| formula | space group | case | method | remark | result |
|---|---|---|---|---|---|
| α-LiAlO2 | R-3m | - | PBEsol | - | max. Γ phonon freq. (computed cell) 714.4 1/cm |
| Ru2Pt5Ge2Si2 | P3m1 | - | MACE-MPA-0 (machine-learned potential) | - | max. Γ phonon freq. (computed cell) 329.9 1/cm |
| hafnium titanium oxide Hf3TiO8 | Immm | - | PBE | - | max. Γ phonon freq. (computed cell) 781.1 1/cm |
| InGaAsP | Pmn2_1 | - | PBEsol | - | max. Γ phonon freq. (computed cell) 349.1 1/cm |
| Y4AsPSe3 | P-6m2 | - | r²SCAN | - | max. Γ phonon freq. (computed cell) 253.2 1/cm |
| zinc-blende CdSe | F-43m | - | PET-OMat-S (machine-learned potential) | - | max. Γ phonon freq. (computed cell) 168.2 1/cm |
| gallium monophosphide | - | - | r²SCAN | - | max. Γ phonon freq. (computed cell) 368.7 1/cm |
| Al3BN4 | P-43m | - | LDA | - | max. Γ phonon freq. (computed cell) 775.1 1/cm; energy relative to the composition-weighted average of BN and AlN in their F-43m forms 217.0 meV atom⁻¹ |
| Hf3Si3N8 | C2 | - | PET-MAD-S 1.6 (machine-learned potential) | - | max. Γ phonon freq. (computed cell) 945.5 1/cm |
| aluminum indium nitride AlIn3N4 | Pm-3m | - | PBE+D3 | - | max. Γ phonon freq. (computed cell) 533.9 1/cm |
| Sn3PbSSe2Te | Pmmm | - | PET-OMat-S (machine-learned potential) | - | max. Γ phonon freq. (computed cell) 145.0 1/cm |
| TiSi2O6 | C2 | - | PBE | - | max. Γ phonon freq. (computed cell) 1086 1/cm; energy relative to the composition-weighted average of SiO2 and TiO2 in their P3121 forms 4.044 meV atom⁻¹ |
| MgGeTi2O6 | R3 | - | SevenNet-0 (machine-learned potential) | - | max. Γ phonon freq. (computed cell) 644.8 1/cm |
| aluminum gallium telluride Al3GaTe4 | I-42m | - | PET-OMAD-S (machine-learned potential) | - | max. Γ phonon freq. (computed cell) 298.9 1/cm |
| SnGeC2 | Cm | - | PBEsol | - | max. Γ phonon freq. (computed cell) 714.7 1/cm; energy relative to the composition-weighted average of SnC and GeC in their P63mc forms 28.67 meV atom⁻¹ |
| tantalum tungsten carbide TaWC2 | P4/mmm | - | PET-OMAD-S (machine-learned potential) | - | max. Γ phonon freq. (computed cell) 624.8 1/cm |
| Sn2ZrTiO6 | P4mm | - | SevenNet-l3i5 (machine-learned potential) | - | max. Γ phonon freq. (computed cell) 780.4 1/cm |
| Nb3In | Pm-3n | - | PET-MAD-S 1.6 (machine-learned potential) | - | max. Γ phonon freq. (computed cell) 201.8 1/cm |
| InGaB2Sb4 | Cm | - | PBE | - | max. Γ phonon freq. (computed cell) 510.4 1/cm |
| tin lead selenide Sn3PbSe4 | Pm-3m | - | PBEsol | - | max. Γ phonon freq. (computed cell) 110.5 1/cm; energy relative to the composition-weighted average of PbSe and SnSe in their Fm-3m forms 5.523 meV atom⁻¹ |
| magnesium lead bromide MgPb2Br6 | P-31m | - | r²SCAN | - | max. Γ phonon freq. (computed cell) 191.2 1/cm |
| barium strontium niobium oxide BaSrNb6O12 | R3m | - | SevenNet-0 (machine-learned potential) | - | max. Γ phonon freq. (computed cell) 541.1 1/cm |
| Ga2SeS | - | sheet | PBE | - | max. Γ phonon freq. (computed cell) 332.3 1/cm |
| Ga6TeSe2S3 | - | sheet | PBEsol | - | max. Γ phonon freq. (computed cell) 336.2 1/cm |
| CuAu-I GaAlAs2 | - | - | PBEsol | - | max. Γ phonon freq. (computed cell) 368.1 1/cm |
| elemental silicon | - | - | r²SCAN | - | max. Γ phonon freq. (computed cell) 518.2 1/cm |
| AlB2N3 | - | sheet | revPBE+D3(BJ) | - | max. Γ phonon freq. (computed cell) 1175 1/cm |
| Al2In2AsSb3 | Cmm2 | - | PBEsol | - | max. Γ phonon freq. (computed cell) 315.8 1/cm; energy relative to the composition-weighted average of In4AsSb3 and Al4AsSb3 in their P-43m forms 8.370 meV atom⁻¹ |
| Ge2BiSbTe5 | Cm | - | PET-OMat-S (machine-learned potential) | - | max. Γ phonon freq. (computed cell) 168.3 1/cm |
| Al2GaPSb2 | I-4m2 | - | r²SCAN | - | max. Γ phonon freq. (computed cell) 380.8 1/cm |
| cobalt iridium nickel silicide CoIrNi2Si8 | C2/m | - | GFN1-xTB (tight binding) | doubtful: it relaxed to a cell whose proportions differ from the given one's by over 8% | max. Γ phonon freq. (computed cell) 387.7 1/cm |
| barium calcium copper oxide BaCaCu4O4 | I-4m2 | - | rigid-ion Morse (force field) | doubtful: it relaxed to a cell whose proportions differ from the given one's by over 8% | max. Γ phonon freq. (computed cell) 681.1 1/cm |